Computed values

- free-standing Hf0.5Zr0.5O2 slab (parent phase: tetragonal P42/nmc, orientation: (100), cation layers: 7), indexed on a 3.6 × 3.6 × 5.2 Å cell, Hf and Zr in alternate planes, bare: r²SCAN on r²SCAN+rVV10 geometries (remark: not checked against measurements; it may have no barrier to the lower form; only metastable) E_surf (mean of both faces) 1.67 J m-2
- free-standing α-Al2O3(11-20) slab (corundum, R-3c) with 6 cation layers, indexed on a 4.8 × 4.8 × 13.0 Å cell, with 1 × (O replaced by 2 Cl) on each face per 36 Å² cell: PBEsol on r²SCAN+rVV10 geometries (remark: not checked against measurements) E_surf (mean of both faces, relative to the crystal and free HCl and H2O at 0 K) 1.52 J m-2, E_rel (ref. bulk α corundum R-3c + free HCl + free H2O, T = 0 K) 280.7 meV per cation, energy of the exchange reaction between the bare film and HCl, evolving H2O, per O replaced by 2 Cl (negative if exothermic) -1.414 eV, magnitude of the vacuum-level step across the film 0.00 eV
- a free-standing (001) film of 6 cation layers cut from α-PbO2-type (Pbcn) GeO2, indexed on a 4.3 × 5.3 × 4.8 Å cell, 2×1 cell, with 5 H2O taken up on each face per 46 Å² cell: r²SCAN+rVV10 (remark: this method missed its lab check) E_surf (mean of both faces, relative to the crystal and free H2O at 0 K) -0.70 J m-2, reaction energy per H2O taken up by the bare film (negative if exothermic) -1.389 eV
- isolated slab with 6 metal-atom layers built from bulk antipolar Pbca ZrO2 in the (100) orientation, indexed on a 10.1 × 5.3 × 5.1 Å cell, at -3% biaxial strain, bare: one-shot HSE06 on r²SCAN+rVV10 orbitals and geometries (remark: not checked against measurements; it may have no barrier to the lower form; only metastable) E_surf (mean of both faces, relative to the equally strained crystal) 1.76 J m-2, relative energy (unstrained monoclinic P21/c bulk taken as zero) 589.9 meV per cation
- (243)-oriented Ni surface (Fm-3m), unreconstructed, vicinal to (111): RPBE on rescaled PBEsol geometries (remark: not checked against measurements) E_surf 1.95 J m-2; vs lab value: Ni (Fm-3m): mean surface energy 1.86 J/m² (in ultra high vacuum or helium)
- slab model of the orthorhombic Pbcn HfO2 (010) surface (free-standing, 6 cation layers), indexed on a 4.9 × 5.7 × 5.2 Å cell, with 2 H2O taken up on each face per 25 Å² cell: PBEsol on r²SCAN+rVV10 geometries (remark: the same calculation in r2SCAN+rVV10 missed its lab check; it may have no barrier to the lower form; only metastable) E_surf (mean of both faces, relative to the crystal and free H2O at 0 K) -0.22 J m-2, reaction energy per H2O taken up by the bare film (negative if exothermic) -1.304 eV
- a free-standing (100) film of 6 cation layers cut from α-PbO2-type (Pbcn) TiO2, indexed on a 4.5 × 5.5 × 4.9 Å cell, with 3 H2O taken up on each face per 27 Å² cell: one-shot HSE06 on r²SCAN+rVV10 orbitals and geometries (remark: the same calculation in r2SCAN+rVV10 missed its lab check) E_surf (mean of both faces, relative to the crystal and free H2O at 0 K) -0.24 J m-2, reaction energy per H2O taken up by the bare film (negative if exothermic) -0.853 eV
- unsupported 5-cation-layer slab model of the (111) surface of cubic fluorite CeO2 (Fm-3m), with 1 × (O replaced by 2 Cl) on each face per 51 Å² cell: r²SCAN+rVV10 (remark: not checked against measurements) E_surf (mean of both faces, relative to the crystal and free HCl and H2O at 0 K) 0.46 J m-2, energy relative to the bulk cubic (fluorite, Fm-3m) phase and free HCl and H2O at 0 K 147.6 meV per cation, energy of the exchange reaction between the bare film and HCl, evolving H2O, per O replaced by 2 Cl (negative if exothermic) -1.883 eV, magnitude of the vacuum-level step across the film 0.00 eV, ionization potential change ΔI compared with the bare slab (bulk valence band top to vacuum level, both faces averaged) 1.42 eV
- (-201)-oriented freestanding β-Ga2O3 (C2/m) film 6 cation layers thick, indexed on a 12.2 × 3.0 × 5.8 Å cell, 2×1 cell, with 2 × (O added as a peroxide) on each face per 45 Å² cell: one-shot HSE06 on r²SCAN+rVV10 orbitals and geometries (remark: not checked against measurements) E_surf (mean of both faces, relative to the crystal and free O2 at 0 K) 2.15 J m-2, energy with respect to β-phase (C2/m) bulk and isolated gas-phase O2 at 0 K 502.6 meV per cation, peroxide formation energy per added O, referenced to the clean slab and O2 (negative = exothermic) 1.692 eV, ionization potential change ΔI compared with the bare slab (bulk valence band top to vacuum level, both faces averaged) 1.44 eV
- (2-1-10)-oriented Co surface (P63/mmc), unreconstructed, terrace ending in a close pair of planes, vicinal to (10-10), lowest-energy edge termination in PBEsol, whose least coordinated atom is Co with 7 neighbours: r²SCAN+rVV10 on rescaled PBEsol geometries (remark: not checked against measurements) E_surf 2.79 J m-2; vs lab value: Co (Fm-3m): mean surface energy 2.282 J/m² (high temperature, near melting point)
- TiN (Fm-3m), (7 11 9) surface, unreconstructed, vicinal to N-ended (111), lowest-energy edge termination in PBEsol at midway chemical potentials, whose least coordinated atom is N with 3 neighbours, with 1 fewer N atom per period than the crystal and its terraces would have: r²SCAN+rVV10 on rescaled PBEsol geometries (remark: not checked against measurements; a single point with large forces left, so relaxing it would change the energy) E_surf (chemical potentials midway between the pure elements' limits) 3.19 J m-2
- isolated GaN(0001) slab of 3 cation planes built from the P6_3mc wurtzite phase, 2×2 cell, with 3 × (OH⁻ added on the positive face and H⁺ added on the negative face) per 35 Å² cell: one-shot HSE06 on r²SCAN+rVV10 orbitals and geometries (remark: not checked against measurements) E_surf (mean of both faces, relative to the crystal and free H2O at 0 K) 0.28 J m-2, E_rel (refs. bulk P63mc WZ and free H2O, 0 K) 103.0 meV per cation